First-principles data

formula, symmetry, system, functional, remark, result
sixth intermediate in the aqueous cleavage of the Si-N bond of Si(NH2)2F-N(SiH3)2 (a cluster model of silicon nitride) by water (helped by NH3), -, "3 further explicit waters, etchant at 1 mol/L, associative path; at this point: adduct", ωB97M-V/SMD//B3LYP-D4, -, Si(central)–N(leaving) Wiberg index 0.45; charge of the central Si in Knizia's intrinsic atomic orbital scheme 1.79 e; net atomic charge of the leaving N from IAO population analysis -1.13 e
cobalt silicide (Co2Si), Pnma, "antisite disorder, order parameter η = 0.51 (η = 1 ordered, η = 0 random), parallel initial spins, ions fixed, isotropic average, Mott two-current model (channel conductivities added)", PBEsol + Kubo-Greenwood, "not checked against measurements; may be somewhat high, as the method gives the perfect crystal a resistivity too; spin mixing could raise it; unreliable and perhaps mostly an artifact, as the method gives even the perfect crystal a sizable resistivity; the host has few or slow carriers, so it may be off severalfold; any ferromagnetism of this host is weak, and may not be real; a cell changed shape, which a film might not allow", electrical resistivity in the T → 0 limit 133 uOhm cm
"Pb-substituted GaN (P63mc, Ga-site dopant fraction 6.25%, dopant concentration 2.7×10²¹ cm⁻³)", -, "periodic dopants in charge state q = 0, undoped lattice parameters from r2SCAN, w/o SOC", HSE06 on r²SCAN geometries, "not checked against measurements; unreliable, as the coarse k-mesh may polarize the carriers falsely; its carriers are neither clearly free nor bound", valence-band-edge spin splitting ΔEv (minority − majority) 0.122 eV
bare Ag(111), -, "ordered monolayer of the thiol C12H23F3S (R-SH → RS* + ½ H2, R = 12,12,12-trifluorododecyl), 3.97 molecules per nm², 2 per cell", r²SCAN+rVV10 on rev-vdW-DF2 geometries, not checked against measurements, bare-surface work function Φ0 4.55 eV